tetragonal hafnium oxide
functional: PW91
ΔE (vs. P21/c phase): 53.89 meV/atom